With LDA on r²SCAN+rVV10 geometries, we obtain for a free-standing (001) film of 6 cation layers cut from polar orthorhombic (Pca21) Hf0.5Zr0.5O2 (polar axis c, Hf and Zr in alternate planes, 1×2 cell, with 2 × (OH⁻ added on the positive face and H⁺ added on the negative face), doped with 2 Sc for Hf and 1 O vacancy per 53 Å² cell, dopants in the middle layers) (remark: not checked against measurements; includes a rearrangement of a face) a solution energy of Sc taking up bixbyite Sc2O3 and giving off monoclinic HfO2 of 0.212 eV per Sc.